First-principles data

PBEsol ΔSCF on r2SCAN+rVV10 geometries run on Mo(110) with half a monolayer of O adsorbed at three-fold hollows in a (2×1) pattern, surface Mo atom (bonded to 2 O and 10 Mo, and to O of the adsorbate; 1.1 Å below the adsorbate-free surface's top heavy atom) beside intact adsorbed acetone, coverage 0.89 per nm² finished: Mo 3d5/2 BE (vs. EF, one-point calibration to experiment) = 228.35 eV, molybdenum 3d5/2 core-electron binding energy shift (ΔCEBE) from the same level in the substrate = 0.46 eV